First-principles data

When ScVNb2O8 [C222, orthorhombic] is calculated with PBEsol, the density of states within about 0.4 eV of the Fermi level is 0.373 states/eV per atom, the spin polarisation near the Fermi level is 84.56 % and the largest spin moment on one atom is 1.452 μB.

When Ni3B (trinickel boride) [Pnma, orthorhombic] (-1.2% uniaxial strain along [010]) is calculated with LDA, the density of states within about 0.4 eV of the Fermi level is 0.886 states/eV per atom.

When ordered Hf0.25Zr0.25Ti0.5Se2 [Pmm2, orthorhombic] is calculated with AM05 (remark: doubtful: the average over energy may be far from the value at the Fermi level itself, and can even change the other way), the density of states within about 0.4 eV of the Fermi level is 0.347 states/eV per atom.

When Hf3Al3C5 [P63/mmc, hexagonal] (+1% biaxial strain in the (0001) plane) is calculated with PBEsol, the density of states within about 0.4 eV of the Fermi level is 0.085 states/eV per atom, the energy relative to the unstrained cell is 3.702 meV/atom and the mean in-plane stress, positive in tension is 4.980 GPa.

We ran PBE on Ag3SbO4 [P-43n, cubic] (remark: doubtful) and found that its density of states within about 0.4 eV of the Fermi level is 0.169 states/eV per atom.

We ran PBEsol on NbSn3Se8 [Cmmm, orthorhombic] (at 1 GPa) (remark: doubtful: the cells may differ in a second way, such as a distortion that only some of them made, so their differences needn't come from the stated change) and found that its density of states within about 0.4 eV of the Fermi level is 0.522 states/eV per atom.

When InAuO [Cmme, orthorhombic] is calculated with PBE, the density of states within about 0.4 eV of the Fermi level is 0.115 states/eV per atom.

We ran r2SCAN on TaV6N7 [R-3, rhombohedral] and found that its density of states within about 0.4 eV of the Fermi level is 0.654 states/eV per atom.

We ran LDA on Fe3Ni3Se8 [C2/m, monoclinic] (-3% biaxial strain in the (001) plane) and found that its density of states within about 0.4 eV of the Fermi level is 0.797 states/eV per atom, its spin polarisation near the Fermi level is -7.50 %, its largest spin moment on one atom is 0.542 μB and its mean in-plane stress, positive in tension is -7.222 GPa.

When Li7Pb2 [Cmmm, orthorhombic] (+0.75% uniaxial strain along [100]) is calculated with vdW-DF-C09, the density of states within about 0.4 eV of the Fermi level is 0.199 states/eV per atom.

We ran PBE+D3(BJ) on TaMo3S5Te3 [Pm] and found that its density of states within about 0.4 eV of the Fermi level is 0.305 states/eV per atom.

We ran LDA on Ga2NSb [P3m1] (on the lattice of Ga2NAs) and found that its density of states within about 0.4 eV of the Fermi level is 0.258 states/eV per atom.

When Mn3Fe3O8 [R-3m] is calculated with r2SCAN (remark: not the ground state), the density of states within about 0.4 eV of the Fermi level is 0.337 states/eV per atom, the spin polarisation near the Fermi level is -45.12 % and the largest spin moment on one atom is 3.901 μB.

When Ni5AuZn6 [Pmmm, orthorhombic] (+1% uniaxial strain along [100], other dimensions held) is calculated with PW91, the density of states within about 0.4 eV of the Fermi level is 0.348 states/eV per atom.

We ran r2SCAN on Ca3LaGe8 [P-4m2] and found that its density of states within about 0.4 eV of the Fermi level is 0.288 states/eV per atom.

When ordered NiP0.5As0.5 [Amm2, orthorhombic] (Amm2 order with 50% unlike pairs) is calculated with r2SCAN, the density of states within about 0.4 eV of the Fermi level is 0.471 states/eV per atom.